Computed values

Formula  Symmetry  Case  measured  Method  Remark  Calculated band gap [eV]
strontium aluminum niobate  I4/m, tetragonal  +2.4% [110] uniaxial strain, lateral dimensions fixed  -  DSH+SOC  -  5.7
MgY2ScO  P4/mmm, tetragonal  -  -  HISS  doubtful: it relaxed to a cell whose proportions differ from the given one's by over 8%  0.0
Sc4LiMg  P-1, triclinic  -  -  DFT-LDA  -  0.0
InGeTe  R-3m, rhombohedral  -  -  r²SCAN0+SOC  -  0.4
yttrium monosilicide  P21/m, monoclinic  -  YSi (Cmcm): band gap 0 eV (metallic, no gap)  HSEsol  -  0.0
Mg2Zn4Se3Te3  P3m1, trigonal  fixed Cd2Zn4Se3Te3 cell  -  r²SCAN  -  1.1
La4SnPb3O4  I4mm  -  -  HSE12s+SOC  -  0.0
AgCuBr6  R-3, rhombohedral  -  -  GGA-PBEsol  -  0.0
KAg2SbCl6  R-3  -  -  HSE  -  4.2
CaInAlCl6  P312, trigonal  -  -  HSE  -  4.6
Sr3PtO4  I4/mmm, tetragonal  fixed Ba3PtO4 cell  -  DFT-LDA  -  1.6
CuBSSe  I212121, orthorhombic  -  -  GGA-PBEsol  -  1.5
Cs2Na2CdP2  R-3m, rhombohedral  -  -  DD-r²SCANH  -  2.0
Ti8NbVCo2  I4/mmm  +1% biaxial strain in the (001) plane  -  HSE  -  0.0
zinc-blende beryllium sulfide  -  under biaxial strain of +3% in the (001) plane  unstrained BeS (F-43m): band gap 5.5 eV  DD-r²SCANH  -  4.3
TiPdAu  I4mm, tetragonal  under biaxial strain of -1% in the (110) plane  -  HSE  -  0.0